## Pb2UTeO8 [P21/c]
DFT-r2SCAN results
stiffness matrix element C11: 129 GPa
stiffness matrix element C12: 32.7 GPa
stiffness matrix element C13: 36.2 GPa
stiffness matrix element C22: 189 GPa
stiffness matrix element C23: 33.1 GPa
stiffness matrix element C33: 201 GPa

## C3 Ta1 Zr2 [I4/mmm, tetragonal]
DFT-r2SCAN results
stiffness matrix element C11: 520 GPa
stiffness matrix element C12: 149 GPa
stiffness matrix element C13: 114 GPa
stiffness matrix element C33: 570 GPa
stiffness matrix element C44: 190 GPa
stiffness matrix element C66: 219 GPa